First-principles data

OH-terminated amorphous SiO2 (4.1 OH nm⁻²), band of the bend of OH bonded to Si (mixed with the Si-O stretch of OH bonded to Si; the lower in wavenumber of 2 such; one mode per cell) at the reacting site before the step O-H* + O-Hf(C5H5)(NMe2)2* → (O)2Hf(C5H5)(NMe2)* + HNMe2 (earlier: HfCp(NMe2)3 binds at O-H and loses NMe2 as HNMe2), slab model with a cell area of 1.5 nm²; PBEsol (remark: not checked against measurements; one small patch, and a learned potential made the glass); infrared intensity (per cell, field normal to the surface): 12 km/mol
β-Si3N4(0001) with 6.0 NH2 and 6.0 NH per nm², band of the Mo-C stretch of C bonded to Mo and O (mixed with the torsion of NH2 bonded to Si; the lower in wavenumber of 2 such; one mode per cell) at the reacting site after the step Mo(CO)6 → Mo(CO)5* + CO, 1.5 nm² cell; r2SCAN+rVV10 (remark: not checked against measurements; the product may have lower forms; less sure, as it couples to atoms that were held); infrared intensity (per cell, field normal to the surface): 0.0 km/mol
clean p(2×2)-reconstructed Ge(100) surface with asymmetric dimers, band of the C-H stretch of CH3 bonded to N (the higher in wavenumber of 2 such; one mode per cell) at the reacting site after the step Hf(NEtMe)4 → Hf(NEtMe)3* + NEtMe*, slab model with a cell area of 1.3 nm²; PBEsol (remark: not checked against measurements; another conformer than in r2SCAN+rVV10; the product may have lower forms); infrared intensity (per cell, field normal to the surface): 0.6 km/mol
Si0.5Ge0.5(100), with OH on each dimer's Si and H on its Ge, on alternate sides of the row, band of the skeletal bend at Hf bonded to three N and O (mixed with the torsion of CH3 bonded to N; skeletal bend at N bonded to two C and Hf; one mode per cell) at the reacting site after the step O-H* + Hf(NMe2)4 → O-Hf(NMe2)3* + HNMe2, slab model with a cell area of 1.2 nm²; r2SCAN+rVV10 (remark: not checked against measurements; one random arrangement of the alloy; the product may have lower forms); infrared intensity (per cell, field normal to the surface): 11 km/mol
hydroxylated (-111)-oriented monoclinic HfO2 surface with 2.3 × 10¹⁴ terminal and 2.3 × 10¹⁴ bridging OH per cm², band of the Si-O stretch of O bonded to two Hf and Si (one mode per cell) at the reacting site after the step O-H* + SiMe3(NMe2) → O-SiMe3* + HNMe2, slab model with a cell area of 1.3 nm²; PBEsol (remark: not checked against measurements; the product may have lower forms); infrared intensity (per cell, field normal to the surface): 200 km/mol
(110)-oriented silicon with hydrogen surface termination outside the reaction site, band of the Si-H stretch of SiH bonded to three Si (one mode per cell) at the reacting site after the step Si2H6(g) → SiH3* + SiH3* (at two bonded surface atoms (bare Si and bare Ge)), slab model with a cell area of 1.3 nm²; PBEsol (remark: not checked against measurements; the product may have lower forms; rough, from few k-points); infrared intensity (per cell, summed over both in-plane directions): 110 km/mol
clean Mo(110), band of the symmetric stretch of H bonded to B and Mo (mixed with the antisymmetric stretch of H bonded to B and Mo; the 2nd highest in wavenumber of 3 such; one mode per cell) at the reacting site after the step BH3 → BH2* + H*, slab model with a cell area of 1.1 nm²; r2SCAN+rVV10 (remark: not checked against measurements; the product may have lower forms); infrared intensity (per cell, field normal to the surface): 0.0 km/mol
clean Ru(0001), band of the antisymmetric Ru-O stretch of O bonded to C and three Ru (mixed with the skeletal bend at Ru bonded to O and 9 Ru; 2 modes per cell) at the reacting site before the step OMe* → O* + CH3* (earlier: OMe is adsorbed alone), slab model with a cell area of 1.0 nm²; rev-vdW-DF2 (remark: not checked against measurements); infrared intensity (per cell, field normal to the surface): 0.1 km/mol
pristine InAs(110), band of the In-N stretch of N bonded to two C and In (mixed with the skeletal bend at N bonded to two C and In; one mode per cell) at the reacting site after the step SiMe3(NMe2) → SiMe3* + NMe2*, slab model with a cell area of 1.6 nm²; PBEsol (remark: not checked against measurements; the product may have lower forms; rough, from few k-points); infrared intensity (per cell, summed over both in-plane directions): 17 km/mol
adsorbate-free α-Al2O3(0001), band of the antisymmetric N-C stretch of CH3 bonded to N (one mode per cell) at the reacting site after the step SiMe3(NMe2) → SiMe3* + NMe2*, slab model with a cell area of 1.4 nm²; PBEsol (remark: not checked against measurements; other bonds also changed, which the equation doesn't show; the product may have lower forms); infrared intensity (per cell, field normal to the surface): 0.7 km/mol
clean Ir(111), band of the O-C stretch of CH3 bonded to O (one mode per cell) at the reacting site before the step OMe* + H* → MeOH (earlier: MeOH dissociates at a bond to H), slab model with a cell area of 1.0 nm²; rev-vdW-DF2 (remark: not checked against measurements); infrared intensity (per cell, field normal to the surface): 5.0 km/mol
OH-terminated amorphous InGaZnO4 (6.9 OH nm⁻²), band of the torsion of OH bonded to Ga (one mode per cell) at the reacting site before the step O-H* + TiCl4 → O-TiCl3* + HCl, slab model with a cell area of 1.2 nm²; PBEsol (remark: not checked against measurements; one small patch, and a learned potential made the glass); infrared intensity (per cell, field normal to the surface): 0.3 km/mol